DFT results

formula & space group & case & functional & result \\
\hline
single Ca atom on unsupported 1H-phase MoSe$_2$ monolayer with one substitutional O at an upper-face Se site & - & adsorption from the upper side, relaxed & r2SCAN+rVV10 & Bader charge on the Ca atom 1.55 e; Hirshfeld magnetic moment of Ca 0.00 Bohr magnetons; net spin moment 2 Bohr magnetons; distance of closest approach between Ca and O atoms 2.07 Å; distance of closest approach between Ca and Se atoms 2.87 Å; distance of closest approach between Ca and Mo atoms 3.32 Å \\
1T-HfSe$_2$ monolayer, free-standing, with adjacent upper-face and lower-face Se vacancies at minimum separation and one Ca atom & - & adsorbed state, relaxed & r2SCAN+rVV10 & Bader charge on the Ca atom 1.37 e; distance of closest approach between Ca and Se atoms 2.79 Å; distance of closest approach between Ca and Hf atoms 3.37 Å \\
Pd2Si & P-62m & Ca migration by the vacancy mechanism, on Pd's site, paired with a vacancy of Pd & DFT (r2SCAN) & QTAIM (Bader) net atomic charge of Ca at the saddle point 1.37 e; Ca magnetic moment at the saddle point 0 Bohr magnetons; transition-state relaxation volume 12.5 Å3; shortest Ca–Pd separation in the transition-state geometry 2.78 Å; shortest Ca–Si separation in the transition-state geometry 2.97 Å \\